Calculated properties

formula & functional & result \\
\hline
P42/mnm CrO2(101) on Pm-3m TmTl(111), fit 2 & r2SCAN+rVV10 & work of separation 3.61 J/m²; shortest interatomic distance across the interface 2.03 Å; contact potential difference (CPD) 1.65 eV \\
cubic Li2O(111) deposited on rhombohedral MnTiO3(0001) & r2SCAN+rVV10 & work of separation 1.20 J/m²; shortest interatomic distance across the interface 1.87 Å; interface dipole potential step ΔV -1.23 eV \\
cubic NaCl(110) deposited on orthorhombic InS(100) & r2SCAN+rVV10 & work of separation 0.198 J/m²; shortest interatomic distance across the interface 2.81 Å; interface dipole potential step ΔV -1.13 eV \\
Pnma YFeO3(001) on F-43m GaN(110) & r2SCAN+rVV10 with HSE06 band edges & valence band offset E_v(YFeO3) − E_v(GaN) -0.976 eV; conduction band offset E_c(YFeO3) − E_c(GaN) -0.350 eV \\